We ran PBEsol on a Si-for-Sb substitution (SiSb) (next to 4 Cu and 8 Ni) in Ni3Cu3Sb2 (nickel copper antimonide) [P-4m2, #115] (12.5% Si substitution) and found that its density of states within about 0.4 eV of the Fermi level is 0.538 states/eV per atom.